* MgY₃Ag₄ [P4/mmm], Cu-for-Ag substitution (Cu(Ag)), 1 in every 16 substituted: r2SCAN density of states within about 0.4 eV of the Fermi level 0.676 states/eV per atom
* Pd₆AuIn₈ [R-3]: HSE06 density of states within about 0.4 eV of the Fermi level 0.314 states/eV per atom
* Sr₂LaCu₉ [C2/m], Zn-for-Cu substitution (Zn(Cu)) (site 3 of 3), 1 in every 27 substituted: WC density of states within about 0.4 eV of the Fermi level 0.523 states/eV per atom
* Hf₂Zr₂Al₂C₅ [Cm], Fe-for-Al substitution (Fe(Al)) (4-fold site), 1 in every 6 substituted: r2SCAN density of states within about 0.4 eV of the Fermi level 0.330 states/eV per atom
* Hf₂Ta₄NbC₇ [I4mm]: PBEsol density of states within about 0.4 eV of the Fermi level 0.291 states/eV per atom, shear modulus (Hill average) 225.3 GPa, Young's modulus (Hill average) 545.0 GPa, elastic constant C11 594.8 GPa, elastic constant C12 226.3 GPa, elastic constant C13 115.3 GPa
* Heusler Co2MnGa [Fm-3m], Al substituting for Mn, 1 in 8: LDA density of states within about 0.4 eV of the Fermi level 0.720 states/eV per atom, spin polarisation near the Fermi level 56.82 %, net spin moment of the cell 28.61 μB, largest spin moment on one atom 2.584 μB
* La₃Y₂Sn₃ [P6₃/mcm], Bi-for-Sn substitution (Bi(Sn)), 1 in every 12 substituted: HSE06 density of states within about 0.4 eV of the Fermi level 0.696 states/eV per atom
* CrPt₆Sb [P4/mmm]: r2SCAN density of states within about 0.4 eV of the Fermi level 0.856 states/eV per atom, spin polarisation near the Fermi level 44.25 %, largest spin moment on one atom 3.410 μB
* Sc₁₂TiAl₃ [P4/mmm]: HSE06 density of states within about 0.4 eV of the Fermi level 0.985 states/eV per atom
* Ca3Mg8La [R3m], Mn substituting for Mg (site 1 of 4), 1 in 32: HSE06 density of states within about 0.4 eV of the Fermi level 0.603 states/eV per atom, spin polarisation near the Fermi level -1.60 %, net spin moment of the cell 4.458 μB, largest spin moment on one atom 4.766 μB
* Sc₂PtSn [P2₁/m], neutral Pt on the Sn site (Pt(Sn)), periodic cell with 32 atoms: r2SCAN density of states within about 0.4 eV of the Fermi level 0.423 states/eV per atom
* MgZr₂ScRu₂ [I4mm]: rMS-RPBEl density of states within about 0.4 eV of the Fermi level 0.601 states/eV per atom
* La₃Pt₂In₃ [P-62m], neutral La vacancy (V(La)), periodic cell with 24 atoms: WC density of states within about 0.4 eV of the Fermi level 0.702 states/eV per atom
* Y₂SbTe [P4/mmm], As-for-Sb substitution (As(Sb)), 1 in every 8 substituted: LDA (remark: doubtful) density of states within about 0.4 eV of the Fermi level 0.340 states/eV per atom
* MgCo [Fd-3m], neutral Co-on-Mg antisite, 24-atom cell: HSE06 (remark: doubtful: the cells may differ in a second way, such as a distortion that only some of them made, so their differences needn't come from the stated change) density of states within about 0.4 eV of the Fermi level 0.272 states/eV per atom, spin polarisation near the Fermi level 0.87 %
* Mg₂ScTi₃S₈ [R-3m], neutral Sc on the Ti site (Sc(Ti)), periodic cell with 28 atoms: r2SCAN density of states within about 0.4 eV of the Fermi level 0.610 states/eV per atom
* Hf₂IrAl₈ [P4/mmm], neutral interstitial O atom (Oᵢ), periodic cell with 33 atoms: LDA density of states within about 0.4 eV of the Fermi level 0.357 states/eV per atom
* Pd₁₃Si₂ [P-1], Ge-for-Si substitution (Ge(Si)), 1 in every 4 substituted: r2SCAN density of states within about 0.4 eV of the Fermi level 0.792 states/eV per atom
* ZnGa₃Al₁₂ [P4/mmm], neutral Al vacancy (V(Al)) (site 1 of 5), periodic cell with 32 atoms: optPBE-vdW density of states within about 0.4 eV of the Fermi level 0.396 states/eV per atom
* AgCuAl₆ [Fm-3m]: HSE06 (remark: doubtful) density of states within about 0.4 eV of the Fermi level 0.348 states/eV per atom
* YRu₂GeP [I4mm]: HSE06 density of states within about 0.4 eV of the Fermi level 0.284 states/eV per atom
* Ba₆GaSb₂ [P-62m]: r2SCAN density of states within about 0.4 eV of the Fermi level 0.945 states/eV per atom
* Ta₂AlC MAX phase, Mn-for-Al substitution (Mn(Al)), Mn doping level: 25%: HSEsol density of states within about 0.4 eV of the Fermi level 0.262 states/eV per atom
* La₆SbBi₅ [C2/m], Sn-for-Bi substitution (Sn(Bi)) (site 1 of 3), 1 in every 15 substituted: SG4 density of states within about 0.4 eV of the Fermi level 0.334 states/eV per atom
* Zr2CoPt [Pmc21]: PBEsol density of states within about 0.4 eV of the Fermi level 0.786 states/eV per atom, shear modulus (Hill average) 42.73 GPa, Young's modulus (Hill average) 118.1 GPa, Poisson's ratio (Hill average) 0.382, longitudinal speed of sound in a polycrystal 4.617 km/s, transverse speed of sound in a polycrystal 2.019 km/s
* Mn₂CoSi [I4/mmm]: PBEsol (remark: doubtful) density of states within about 0.4 eV of the Fermi level 0.667 states/eV per atom, spin polarisation near the Fermi level 72.69 %, largest spin moment on one atom 2.619 μB
* SrY2Sn9 [P4/mmm]: HSE06 density of states within about 0.4 eV of the Fermi level 0.412 states/eV per atom
* Sc₃Co₂Zn₃ [P-62m]: PBEsol density of states within about 0.4 eV of the Fermi level 0.796 states/eV per atom
* Rh₃ReAs₄ [Pm]: PBEsol density of states within about 0.4 eV of the Fermi level 0.467 states/eV per atom
* TaIr [Pmma], W-for-Ir substitution (W(Ir)) (site 1 of 2), W doping level: 16.7%: vdW-DF3-opt2 density of states within about 0.4 eV of the Fermi level 0.737 states/eV per atom
* MgPd2Cu [P4/mmm], neutral C interstitial, 32-atom cell: PBEsol density of states within about 0.4 eV of the Fermi level 0.274 states/eV per atom
* Y₈AuGe₅ [I-4], neutral Y vacancy (V(Y)) (next to 3 Ge), periodic cell with 28 atoms: PBEsol density of states within about 0.4 eV of the Fermi level 0.598 states/eV per atom